Within r2SCAN with semicore states, a Zn atom (bonded to 4 O at 1.95 to 2.02 Å) in amorphous InGaZnO4 (defect-free, quenched sample 3) (remark: such values missed their lab check; a learned potential made the glass) is found to have a ⁶⁷Zn quadrupolar coupling constant C_Q of -14.3 MHz.
An O atom (in C3H7O2Si; bonded to C and Si) of the adsorbed product of the step O-SiMe2(NMe2)* + HCOOH → O-SiMe2(O2CH)* + HNMe2 (earlier: SiMe2(NMe2)2 binds at O-H and loses NMe2 as HNMe2) on α-cristobalite SiO2(101) with 4.9 single silanols per nm² (coverage 0.61 per nm²) was studied in HSE06 ΔSCF on r2SCAN+rVV10 geometries (remark: its lab check passed, but had no case like this; the product may have lower forms), where its EB(O 1s) (adsorbate-free surface E_vac = 0, calibrated to one experimental line) equals 539.54 eV and its ΔBE(O 1s) vs. the substrate peak equals 1.58 eV.
Within r2SCAN+rVV10, the etch step CF3I(g) → CF3 (on 1 Hf and 1 O) + I (on 2 Hf) (CF3I breaking its C-I bond) on bare monoclinic HfO2(-111) (1.31 nm² cell) (remark: not checked against measurements) is found to have an energy barrier from the adsorbed state of 1.88 eV, a transition-state energy relative to the separated reactants of 1.13 eV, a reverse activation energy of 4.17 eV and an overall barrier height, max(Ej − Ei) for state j after state i of 1.88 eV.
the dissociation of adsorbed NH2N into adsorbed NH2 and N on Ru(0001) was studied in rev-vdW-DF2 (remark: not checked against measurements), where its ΔE_rxn (species adsorbed separately) equals -1.59 eV.
Within PBEsol ΔSCF on r2SCAN+rVV10 geometries, a Cl atom (bonded to Si, and to Mo of the surface; one of 2 alike) of intact adsorbed Si(nPr)Cl3 on bare Mo(110) surface (coverage 0.89 per nm²) (remark: not checked against measurements; at best metastable, as a reacted form is lower) is found to have a core-level Cl 2p3/2 binding-energy shift (relative to Cl bonded to Si in gaseous Si(nPr)Cl3, after adding the adsorbate-free surface's work function) of -0.89 eV.
the surface reaction Hacac(ads) → acac(ads) + H(ads) on Rh(211) (Hacac: acetylacetone (enol), acac: acetylacetonate) was studied in RPBE//rev-vdW-DF2 (remark: not checked against measurements), where its ΔE_rxn (species adsorbed separately) equals -0.22 eV.
Within harmonic transition-state theory on optB88-vdW//rev-vdW-DF2, CHCN* dissociation into CH* and CN* on W(110) (remark: the same calculation in rev-vdW-DF2 missed its lab check on barriers) is found to have a decadic logarithm of the forward rate coefficient in s⁻¹ at 200 °C of 10.0, a decadic logarithm of the forward rate coefficient in s⁻¹ at 300 °C of 10.6, a decadic logarithm of the forward rate coefficient in s⁻¹ at 400 °C of 11.0 and a common logarithm of the rate constant of the back reaction in s⁻¹ per site, at 300 °C and unit coverages of -1.2.
Within DFT-r2SCAN, an interstitial hydrogen atom in α-aluminum oxide (charge +1, C1 symmetry, local vibrational mode: the 2nd highest of 3, a bend or wag of H across its bond to O) is found to have a Δω_harm (H→D at the defect) of -346.2 1/cm and a harmonic H/D frequency ratio with the defect's H replaced by D of 1.365.